Relaxed structures from a DFT study of these cases:
- C on O's site with added H near the interface of amorphous HfO2 on amorphous InGa3Zn2O8
- C on O's site near the interface of amorphous HfO2 on amorphous InGa3Zn2O8

They can include metastable forms and reference structures, such as a clean host or a free molecule. Learned potentials proposed many of the starting structures, and made any amorphous part.

A periodic cell (CGa30HHf40In10O159Zn20, charge +2, net moment 1 μB), relaxed in r2SCAN:
261
Lattice="11 0 0 0 11 0 0 0 25.96" pbc="T T T"
Ga 0.895 4.817 0.212
O 0.635 1.267 0.384
Ga 1.854 9.286 0.564
O 4.551 5.682 0.686
O 0.683 7.884 0.709
O 4.331 10.951 0.667
O 10.267 5.778 0.924
O 3.519 8.419 0.912
Zn 4.79 1.865 0.997
In 9.746 2.401 1.113
O 7.664 9.921 1.324
Zn 7.283 0.824 1.726
O 1.854 5.47 1.697
O 7.228 5.846 1.662
Zn 7.119 7.935 1.819
In 9.771 9.82 1.856
O 1.017 10.285 1.913
Ga 1.413 1.251 2.128
O 6.241 2.592 2.129
Zn 5.765 4.549 2.085
Ga 4.539 9.747 2.119
O 3.169 1.99 2.162
Ga 0.513 6.746 2.261
O 9.121 7.779 2.299
O 0.6 2.999 2.371
O 9.325 0.833 2.49
Ga 8.911 5.546 2.529
In 3.477 6.75 2.473
O 8.887 3.675 2.555
Zn 2.671 3.806 2.689
O 5.268 8.044 2.856
O 5.781 0.037 3.01
O 1.701 7.834 3.154
O 4.279 4.897 3.352
O 10.594 5.758 3.543
O 3.339 10.139 3.459
Zn 7.564 2.809 3.647
Zn 4.065 0.983 3.702
Ga 1.495 9.64 3.727
Ga 0.206 4.042 3.881
O 1.184 0.726 4.03
O 10.327 9.636 4.014
O 8.152 6.054 4.247
In 10.101 0.798 4.519
O 1.94 4.257 4.539
In 9.094 7.926 4.472
Ga 6.773 10.639 4.491
Ga 5.494 7.857 4.714
O 7.138 8.87 4.673
O 8.033 0.989 4.937
O 3.502 6.897 4.859
O 10.26 2.955 5.023
O 6.596 3.569 5.076
Ga 3.501 5.042 5.14
O 3.713 1.941 5.267
Ga 7.233 5.184 5.546
O 1.649 9.35 5.602
O 5.921 6.436 5.761
O 5.925 0.219 6.018
In 1.926 1.197 5.992
Ga 2.796 8.047 6.095
Zn 5.099 2.869 6.162
O 4.608 8.688 6.342
O 9.742 7.921 6.445
O 10.836 0.356 6.574
Zn 10.998 9.362 6.643
Ga 7.507 1.12 6.776
Ga 10.488 3.397 6.789
O 4.092 4.518 6.826
Ga 4.777 10.362 7.128
O 10.588 5.172 7.194
O 1.131 2.687 7.253
O 7.966 5.195 7.268
O 3.081 0.035 7.429
Zn 5.711 7.269 7.444
O 6.361 2.333 7.574
O 9.143 2.319 7.584
Ga 9.179 6.59 7.574
O 2.098 7.466 7.706
O 8.348 10.79 7.853
Zn 1.007 5.894 8.137
Ga 9.96 0.668 8.279
O 7.436 7.652 8.32
In 7.763 3.607 8.691
Ga 4.238 4.694 8.705
O 0.391 9.866 8.665
O 5.79 10.369 8.664
Zn 1.937 2.578 8.896
Ga 7.497 9.442 8.902
Ga 2.216 10.321 8.893
O 4.624 6.7 8.958
Zn 5.468 1.436 9.118
O 10.291 6.927 9.138
O 3.881 2.86 9.172
Ga 2.903 7.42 9.427
O 2.453 5.465 9.514
O 6.032 4.652 9.555
O 3.483 9.195 9.636
Ga 10.754 8.657 9.944
O 1.919 0.746 9.975
O 7.074 2.13 10.102
O 9.84 1.182 10.192
O 9.188 4.168 10.179
In 6.444 6.677 10.229
O 9.027 9.353 10.153
Ga 9.674 5.891 10.591
O 1.37 7.86 10.615
O 6.516 8.888 10.609
O 1.358 3.103 10.687
Ga 4.893 9.872 10.741
O 4.877 0.702 10.839
Ga 8.154 1.146 11.142
Zn 0.449 0.402 11.156
In 3.268 1.918 11.214
Zn 5.895 3.553 11.188
Ga 1.972 4.778 11.241
O 8.299 6.868 11.235
In 10.4 3.115 11.625
O 3.807 4.005 11.642
O 0.151 5.305 11.565
Ga 8.1 8.849 11.723
O 0.112 9.659 11.96
O 5.458 6.529 12.072
H 7.917 4.215 12.243
O 7.982 10.785 12.354
Ga 1.167 8.128 12.475
O 4.518 9.305 12.456
C 7.158 3.57 12.695
Ga 4.185 5.452 12.672
O 2.42 6.254 12.706
O 10.933 1.425 12.819
O 7.764 2.247 12.764
O 2.75 0.88 12.932
O 1.483 3.727 13.29
O 10.704 7.314 13.277
Zn 5.778 8.073 13.271
O 7.689 8.375 13.443
Zn 10.345 10.549 13.495
O 9.79 4.024 13.558
Hf 0.285 5.403 13.69
Zn 3.406 10.187 13.663
O 6.969 4.081 13.996
Hf 1.594 1.951 14.129
O 2.083 8.567 14.087
Hf 7.46 0.726 14.251
O 4.244 5.242 14.504
Zn 9 7.524 14.483
O 5.774 1.873 14.903
Hf 3.13 7.027 14.921
O 9.055 10.69 14.935
O 0.67 0.026 15.038
O 4.974 7.877 15.059
O 9.809 5.881 15.224
Hf 8.676 4.113 15.281
O 1.497 5.753 15.344
O 6.17 10.466 15.258
O 8.579 2.107 15.409
O 3.299 2.418 15.363
Hf 5.257 3.757 15.379
O 3.214 10.494 15.569
O 0.675 2.438 15.952
Hf 10.14 1.018 16.18
Hf 4.691 0.663 16.263
O 7.906 7.693 16.288
Hf 1.422 9.544 16.305
O 6.94 4.656 16.383
Hf 6.216 8.834 16.46
O 10.886 7.929 16.64
O 2.707 7.835 16.681
Hf 0.147 5.894 16.87
O 9.883 4.23 17.032
Hf 2.316 2.95 17.158
O 4.45 3.818 17.209
O 10.489 10.373 17.372
O 6.109 1.295 17.653
Hf 9.216 8.567 17.734
O 4.955 9.898 17.74
O 5.457 7.352 17.761
O 3.588 1.53 17.881
O 1.678 4.717 17.886
Hf 6.826 5.95 17.941
O 7.617 9.802 17.886
O 9.597 1.679 18.018
O 2.199 10.058 18.008
Hf 3.588 8.235 18.51
O 1.22 1.982 18.614
O 8.391 6.896 18.747
Hf 5.321 2.819 18.865
Hf 10.418 3.417 18.891
O 10.785 5.865 18.893
O 1.668 7.709 19.201
Hf 6.54 0.047 19.305
Hf 10.118 0.19 19.348
O 6.032 4.799 19.266
Hf 2.762 0.482 19.449
O 3.723 6.358 19.522
O 10.129 8.929 19.494
O 8.849 4.318 19.817
O 7.007 2.155 19.863
Hf 1.721 5.737 19.85
O 4.753 0.971 20.044
O 3.445 9.523 20.151
O 0.882 10.855 20.286
O 8.369 10.873 20.269
O 4.186 3.421 20.418
O 0.71 3.967 20.431
O 10.014 1.964 20.491
Hf 9.48 6.213 20.458
Hf 0.914 8.833 20.696
O 6.224 9.69 20.92
Hf 4.648 5.307 21.129
O 2.469 1.621 21.198
O 0.315 6.811 21.287
Hf 7.788 3.276 21.357
O 8.261 7.559 21.379
Hf 0.646 2.248 21.605
O 2.614 5.615 21.687
O 6.591 4.862 21.819
O 5.315 7.138 21.93
Hf 4.472 9.058 21.921
Hf 8.163 9.537 21.855
O 10.322 9.499 21.988
Hf 4.3 2.029 22.078
O 9.037 5.206 22.216
O 2.339 8.425 22.166
O 6.311 2.174 22.511
O 4.32 10.97 22.557
O 4.238 3.997 22.884
Hf 7.201 6.566 22.873
O 8.771 2.681 23.04
Hf 1.67 6.732 23.107
O 0.526 3.433 23.184
O 0.486 0.89 23.263
O 7.189 8.609 23.455
O 8.697 10.658 23.537
Hf 10.707 10.131 23.838
Hf 9.671 4.319 23.949
O 0.326 8.165 23.951
O 4.338 8.896 24.039
O 3.22 1.698 24.052
Hf 7.157 2.125 24.437
O 5.851 5.91 24.416
O 3.159 6.339 24.377
O 0.344 5.742 24.494
O 8.624 6.353 24.494
Hf 3.948 10.832 24.592
O 6.106 0.248 24.687
Hf 1.309 2.153 24.706
Hf 4.176 4.434 24.815
O 1.945 10.238 24.96
O 8.059 3.847 25.133
Hf 7.506 9.89 25.168
O 5.446 2.949 25.381
Hf 10.211 7.304 25.399
Hf 4.687 7.409 25.376
O 2.364 3.8 25.497
O 10.714 3.446 25.556
O 9.624 9.332 25.559
Zn 7.258 5.468 25.769
O 8.254 1.19 25.897
O 6.401 8.249 25.933

A periodic cell (CGa30HHf40In10O159Zn20, charge +1), relaxed in r2SCAN:
261
Lattice="11 0 0 0 11 0 0 0 25.96" pbc="T T T"
Ga 0.895 4.811 0.195
O 0.629 1.257 0.388
Ga 1.848 9.278 0.556
O 4.545 5.684 0.697
O 0.666 7.885 0.72
O 4.332 10.945 0.67
O 10.265 5.768 0.927
O 3.511 8.414 0.908
Zn 4.784 1.856 0.998
In 9.743 2.397 1.114
O 7.649 9.918 1.323
Zn 7.276 0.817 1.727
O 1.851 5.456 1.686
O 7.223 5.83 1.66
Zn 7.108 7.92 1.797
In 9.764 9.812 1.825
O 1.019 10.273 1.913
Ga 1.404 1.236 2.135
O 6.227 2.587 2.139
Zn 5.754 4.544 2.076
Ga 4.535 9.744 2.116
O 3.165 1.974 2.179
Ga 0.508 6.721 2.259
O 9.1 7.764 2.279
O 0.597 2.981 2.373
O 9.323 0.819 2.478
Ga 8.909 5.529 2.523
In 3.474 6.742 2.452
O 8.871 3.658 2.564
Zn 2.671 3.8 2.678
O 5.262 8.038 2.846
O 5.766 0.038 3.024
O 1.699 7.807 3.149
O 4.274 4.907 3.354
O 10.593 5.723 3.538
O 3.334 10.113 3.461
Zn 4.033 0.966 3.722
Zn 7.544 2.797 3.66
Ga 1.489 9.613 3.723
Ga 0.217 4.016 3.891
O 1.179 0.688 4.038
O 10.298 9.62 3.968
O 8.153 6.051 4.236
In 9.048 7.948 4.441
In 10.087 0.74 4.511
O 1.956 4.234 4.523
Ga 6.741 10.656 4.521
Ga 5.459 7.862 4.703
O 7.108 8.886 4.682
O 8.014 1.014 4.913
O 3.497 6.913 4.884
O 10.301 2.87 5.001
O 6.574 3.561 5.096
Ga 3.491 5.057 5.143
O 3.692 1.851 5.333
Ga 7.231 5.181 5.534
O 1.615 9.318 5.591
O 5.921 6.432 5.736
O 5.91 0.263 6.042
In 1.9 1.087 6.029
Ga 2.79 8.055 6.142
Zn 5.053 2.865 6.196
O 4.6 8.738 6.306
O 9.768 7.869 6.375
O 10.818 0.271 6.566
Ga 7.513 1.192 6.766
Ga 10.542 3.283 6.765
O 4.048 4.498 6.816
Zn 0.03 9.27 6.75
O 10.868 5.065 6.939
Ga 4.74 10.408 7.139
O 8.122 5.161 7.181
Ga 9.51 6.358 7.347
O 1.105 2.512 7.352
Zn 5.688 7.325 7.381
O 2.996 10.908 7.442
O 9.134 2.332 7.57
O 6.364 2.384 7.602
O 2.031 7.512 7.725
O 8.332 10.801 7.725
Zn 1.101 5.798 8.186
Ga 9.966 0.624 8.262
O 7.285 7.745 8.38
In 7.755 3.666 8.707
Ga 4.247 4.702 8.728
O 5.732 10.455 8.68
O 4.474 6.699 8.769
O 0.29 9.845 8.774
O 10.409 6.715 8.932
Ga 7.396 9.543 8.857
Zn 1.888 2.608 9.022
Ga 2.156 10.275 8.971
Zn 5.557 1.553 9.216
O 3.871 2.896 9.166
O 6.069 4.762 9.449
Ga 2.815 7.405 9.499
O 2.429 5.47 9.619
O 3.462 9.171 9.67
O 2.08 0.761 10.005
O 10.069 1.233 10.067
O 7.32 2.013 10.1
In 6.168 6.777 10.081
Ga 10.59 8.779 10.222
O 8.741 9.951 10.166
O 8.977 4.339 10.348
Ga 9.813 5.974 10.518
O 1.282 7.89 10.638
O 6.42 8.841 10.609
O 1.281 3.134 10.779
Ga 4.847 9.937 10.755
O 4.969 0.76 10.872
Ga 8.415 0.739 10.975
O 9.242 7.656 11.003
Zn 0.614 0.57 11.188
In 3.423 2.051 11.235
Ga 1.972 4.802 11.456
Zn 7.211 3.229 11.621
O 0.113 5.324 11.635
O 4.889 6.771 11.729
Ga 7.971 8.915 11.735
In 10.291 3.136 11.8
O 3.668 4.067 11.752
O 0.115 9.759 11.903
O 7.696 10.645 12.421
O 8.485 1.956 12.482
H 7.296 5.514 12.497
Ga 1.168 8.121 12.524
O 4.459 9.434 12.462
Ga 4.874 5.144 12.567
C 6.713 4.638 12.815
O 0.11 1.446 12.875
O 2.14 6.412 12.883
O 2.88 1.027 12.961
Zn 5.596 8.049 13.137
O 7.518 7.907 13.194
O 1.435 3.834 13.379
O 10.662 7.488 13.453
Zn 10.499 10.594 13.529
O 9.733 4.17 13.613
Zn 3.386 10.287 13.694
Hf 0.248 5.548 13.758
Hf 7.562 0.825 14.139
Hf 1.674 2.057 14.14
O 2.074 8.697 14.133
O 6.97 4.455 14.219
O 4.261 5.256 14.425
Zn 8.921 7.583 14.44
O 5.882 2.006 14.825
Hf 3.121 6.975 14.773
O 9.102 10.747 14.861
O 4.955 7.914 14.989
O 0.725 0.054 15.076
O 6.25 10.555 15.247
O 8.669 2.178 15.35
O 9.806 5.964 15.334
O 3.407 2.494 15.4
Hf 5.277 3.854 15.428
Hf 8.697 4.196 15.354
O 1.514 5.774 15.416
O 3.291 10.573 15.601
O 0.756 2.452 15.981
Hf 4.773 0.763 16.193
Hf 10.182 1.064 16.167
O 7.94 7.867 16.171
Hf 1.496 9.524 16.249
Hf 6.181 8.869 16.38
O 6.979 4.585 16.604
O 2.771 7.847 16.62
O 10.945 7.982 16.695
Hf 0.181 5.956 16.916
O 9.967 4.244 17.059
Hf 2.361 2.996 17.186
O 4.453 3.903 17.273
O 10.422 10.415 17.372
O 6.129 1.339 17.644
O 5.466 7.364 17.714
Hf 9.216 8.619 17.69
O 4.988 9.917 17.758
O 3.624 1.555 17.869
O 1.71 4.741 17.947
O 7.605 9.822 17.899
O 9.635 1.73 18.012
Hf 6.79 5.946 18.038
O 2.205 10.056 17.993
Hf 3.597 8.243 18.456
O 1.268 2.018 18.648
O 8.416 6.907 18.686
Hf 5.318 2.833 18.877
Hf 10.448 3.454 18.907
O 10.803 5.853 18.939
O 1.673 7.699 19.175
Hf 6.514 0.025 19.264
Hf 10.087 0.21 19.334
Hf 2.756 0.497 19.41
O 6.012 4.826 19.394
O 10.125 8.933 19.486
O 3.746 6.394 19.552
O 8.851 4.35 19.833
O 7.001 2.174 19.867
Hf 1.745 5.745 19.869
O 4.746 0.98 20.038
O 3.413 9.525 20.142
O 0.86 10.877 20.261
O 8.344 10.887 20.266
O 4.162 3.422 20.43
O 10.004 1.984 20.495
O 0.733 3.972 20.471
Hf 9.486 6.247 20.452
Hf 0.925 8.852 20.645
O 6.208 9.681 20.906
Hf 4.662 5.307 21.149
O 2.47 1.586 21.212
Hf 7.79 3.278 21.343
O 0.325 6.835 21.293
O 8.223 7.569 21.353
Hf 0.653 2.239 21.592
O 2.628 5.626 21.711
Hf 8.149 9.547 21.836
O 6.602 4.852 21.881
Hf 4.454 9.056 21.893
O 5.321 7.14 21.951
O 10.309 9.499 21.976
Hf 4.298 2.018 22.062
O 9.062 5.252 22.231
O 2.324 8.443 22.166
O 6.31 2.162 22.516
O 4.325 10.96 22.555
O 4.237 3.981 22.894
Hf 7.21 6.572 22.878
O 8.768 2.687 23.032
Hf 1.663 6.754 23.096
O 0.522 3.413 23.192
O 0.484 0.879 23.264
O 7.202 8.615 23.459
O 8.686 10.669 23.531
Hf 10.688 10.129 23.816
Hf 9.677 4.312 23.937
O 0.311 8.168 23.958
O 4.332 8.888 24.029
O 3.218 1.686 24.058
Hf 7.152 2.128 24.43
O 5.841 5.908 24.425
O 3.143 6.333 24.388
O 0.341 5.742 24.494
O 8.609 6.36 24.515
Hf 3.949 10.824 24.584
O 6.099 0.251 24.691
Hf 1.306 2.136 24.705
Hf 4.169 4.43 24.811
O 1.95 10.234 24.962
O 8.063 3.843 25.13
Hf 7.498 9.891 25.16
O 5.445 2.952 25.393
Hf 10.203 7.3 25.4
Hf 4.677 7.406 25.36
O 2.364 3.785 25.501
O 10.712 3.44 25.559
O 9.613 9.334 25.558
Zn 7.249 5.455 25.765
O 8.246 1.191 25.901
O 6.388 8.253 25.927

A periodic cell (CGa30HHf40In10O159Zn20, charge +3), relaxed in r2SCAN:
261
Lattice="11 0 0 0 11 0 0 0 25.96" pbc="T T T"
Ga 0.872 4.826 0.213
O 0.61 1.285 0.389
Ga 1.831 9.296 0.558
O 4.524 5.693 0.695
O 0.647 7.905 0.727
O 4.314 10.954 0.674
O 10.246 5.787 0.932
O 3.492 8.424 0.92
Zn 4.761 1.871 0.99
In 9.723 2.406 1.109
O 7.638 9.924 1.326
Zn 7.254 0.824 1.719
O 1.831 5.479 1.705
O 7.212 5.844 1.657
Zn 7.097 7.932 1.806
In 9.749 9.822 1.842
O 0.997 10.299 1.911
Zn 5.736 4.553 2.05
Ga 1.391 1.265 2.128
O 6.211 2.594 2.132
Ga 4.525 9.746 2.119
O 3.15 1.995 2.172
Ga 0.489 6.751 2.268
O 9.094 7.783 2.3
O 0.586 3.014 2.386
O 9.307 0.831 2.483
Ga 8.888 5.534 2.525
In 3.457 6.753 2.47
O 8.866 3.666 2.568
Zn 2.643 3.814 2.694
O 5.257 8.04 2.861
O 5.765 0.036 3.023
O 1.674 7.832 3.177
O 4.268 4.889 3.353
O 3.325 10.132 3.459
Zn 7.523 2.808 3.637
O 10.565 5.759 3.553
Zn 4.034 0.978 3.701
Ga 1.475 9.652 3.708
Ga 0.195 4.05 3.902
O 1.169 0.729 4.035
O 10.311 9.633 4.014
O 8.113 6.042 4.248
In 10.083 0.792 4.499
In 9.078 7.912 4.451
Ga 6.756 10.624 4.496
O 1.93 4.276 4.566
Ga 5.504 7.825 4.713
O 7.128 8.857 4.693
O 3.506 6.897 4.849
O 8.023 0.963 4.943
O 10.279 2.92 5.03
O 6.599 3.512 5.121
Ga 3.516 5.037 5.136
O 3.678 1.915 5.284
Ga 7.214 5.15 5.55
O 1.657 9.401 5.59
O 5.892 6.396 5.773
O 5.911 0.213 6.025
In 1.9 1.163 6.013
Ga 2.807 8.091 6.041
Zn 5.085 2.81 6.172
O 4.614 8.676 6.345
O 9.759 7.894 6.411
O 10.815 0.335 6.565
Zn 10.992 9.35 6.601
Ga 7.5 1.103 6.779
Ga 10.471 3.343 6.799
O 4.096 4.479 6.821
O 10.57 5.137 7.083
Ga 4.789 10.348 7.148
O 7.986 5.126 7.249
O 1.085 2.606 7.343
O 3.098 0.027 7.448
Ga 9.146 6.562 7.514
Zn 5.655 7.233 7.458
O 6.319 2.266 7.627
O 9.107 2.277 7.575
O 2.096 7.497 7.641
O 8.34 10.754 7.823
Zn 1.028 5.91 7.864
O 7.429 7.587 8.232
Ga 9.953 0.626 8.266
O 0.409 9.868 8.646
In 7.731 3.556 8.708
Ga 4.309 4.656 8.686
O 5.8 10.25 8.677
Ga 7.496 9.36 8.826
Ga 2.224 10.345 8.915
Zn 1.959 2.582 8.966
O 4.587 6.674 9.021
O 10.292 6.89 9.04
Zn 5.488 1.467 9.23
O 3.876 2.914 9.3
O 2.371 5.437 9.298
Ga 2.84 7.385 9.391
O 6.07 4.645 9.485
O 3.417 9.147 9.652
Ga 10.716 8.629 9.855
O 1.98 0.78 9.992
O 9.905 1.107 10.142
O 9.227 4.096 10.137
O 8.993 9.304 10.054
O 7.139 2.078 10.173
In 6.445 6.562 10.213
Ga 9.672 5.837 10.466
O 1.282 7.782 10.594
O 6.478 8.702 10.586
Ga 4.902 9.756 10.698
O 4.878 0.57 10.82
O 1.435 3.145 10.792
Ga 1.773 4.933 10.981
Ga 8.253 0.968 11.118
O 8.333 6.858 11.071
Zn 0.551 0.428 11.193
In 3.388 1.917 11.312
O 0.058 5.315 11.571
In 10.313 3.09 11.706
Zn 6.611 3.325 11.711
Ga 8.093 8.751 11.664
O 0.038 9.684 11.89
O 2.726 5.943 12.175
O 4.589 3.316 12.282
O 8.1 10.571 12.305
O 5.788 6.025 12.374
Ga 1.034 8.203 12.418
O 4.552 9.142 12.418
H 7.787 5.601 12.611
O 7.885 2.034 12.654
Ga 4.202 5.021 12.681
C 6.889 5.016 12.745
O 10.89 1.405 12.805
O 2.657 0.751 12.889
O 10.683 7.307 13.272
Zn 5.793 7.972 13.31
O 1.341 3.672 13.438
O 7.684 8.18 13.363
Zn 10.145 10.572 13.401
O 9.612 4.076 13.524
Zn 3.429 10.095 13.606
Hf 0.167 5.353 13.696
O 2.176 8.413 13.864
O 6.81 4.707 14.13
Hf 7.421 0.831 14.219
Hf 1.576 1.854 14.159
O 4.06 5.223 14.538
Zn 8.987 7.559 14.542
O 5.805 1.97 14.939
O 8.953 10.724 14.934
Hf 3.133 7.036 14.959
O 0.572 10.985 15.003
O 4.979 7.851 15.076
O 9.756 5.886 15.224
O 6.075 10.487 15.205
Hf 8.556 4.18 15.3
O 1.425 5.83 15.273
O 8.539 2.173 15.378
O 3.276 2.352 15.38
Hf 5.178 3.808 15.419
O 3.137 10.472 15.513
O 0.646 2.371 15.976
Hf 4.631 0.67 16.235
Hf 10.066 1.028 16.163
O 7.879 7.726 16.286
Hf 1.351 9.584 16.348
O 6.871 4.539 16.544
Hf 6.186 8.883 16.458
O 10.832 7.957 16.628
O 2.654 7.876 16.675
Hf 0.116 5.916 16.855
O 9.843 4.254 17.003
Hf 2.258 2.943 17.17
O 4.339 3.849 17.224
O 10.443 10.398 17.373
O 6.039 1.302 17.645
Hf 9.17 8.589 17.749
O 4.884 9.914 17.702
O 5.423 7.38 17.758
O 3.538 1.534 17.888
O 1.621 4.736 17.855
O 7.569 9.83 17.885
O 9.55 1.701 18.006
Hf 6.773 5.963 17.985
O 2.137 10.107 18.021
Hf 3.555 8.258 18.513
O 1.174 2.015 18.651
O 8.338 6.931 18.764
Hf 5.271 2.841 18.857
Hf 10.358 3.447 18.877
O 10.737 5.904 18.873
O 1.626 7.74 19.19
Hf 6.508 0.085 19.312
Hf 10.082 0.226 19.35
O 5.945 4.842 19.308
Hf 2.725 0.512 19.473
O 3.677 6.389 19.518
O 10.092 8.965 19.499
O 6.965 2.185 19.847
O 8.786 4.352 19.79
Hf 1.678 5.766 19.841
O 4.719 0.995 20.052
O 3.414 9.547 20.145
O 0.838 10.887 20.305
O 8.335 10.903 20.274
O 4.141 3.43 20.418
O 0.645 4.008 20.422
O 9.955 2.006 20.489
Hf 9.447 6.229 20.458
Hf 0.876 8.858 20.696
O 6.192 9.708 20.912
Hf 4.615 5.319 21.123
O 2.431 1.647 21.216
O 0.283 6.835 21.279
Hf 7.763 3.288 21.355
O 8.233 7.572 21.387
Hf 0.604 2.279 21.594
O 2.575 5.628 21.676
O 6.562 4.873 21.827
O 5.282 7.151 21.929
Hf 4.441 9.073 21.919
Hf 8.129 9.552 21.854
O 10.286 9.507 21.995
Hf 4.271 2.047 22.08
O 9.014 5.205 22.205
O 2.312 8.44 22.158
O 6.287 2.189 22.508
O 4.289 10.985 22.558
O 4.208 4.012 22.883
Hf 7.165 6.579 22.87
O 8.744 2.691 23.042
Hf 1.645 6.747 23.101
O 0.501 3.451 23.182
O 0.449 0.909 23.26
O 7.15 8.627 23.453
O 8.663 10.672 23.539
Hf 10.675 10.148 23.836
Hf 9.646 4.331 23.946
O 0.309 8.183 23.959
O 4.307 8.909 24.04
O 3.199 1.716 24.061
Hf 7.135 2.138 24.435
O 5.82 5.921 24.42
O 3.13 6.348 24.376
O 0.322 5.756 24.497
O 8.601 6.367 24.487
Hf 3.926 10.847 24.592
O 6.079 0.264 24.69
Hf 1.283 2.162 24.701
Hf 4.147 4.442 24.811
O 1.923 10.259 24.965
O 8.036 3.858 25.135
Hf 7.475 9.898 25.163
O 5.422 2.964 25.388
Hf 10.191 7.313 25.396
Hf 4.656 7.419 25.37
O 2.338 3.81 25.503
O 10.688 3.458 25.556
O 9.595 9.342 25.559
Zn 7.237 5.483 25.759
O 8.227 1.203 25.904
O 6.371 8.257 25.932
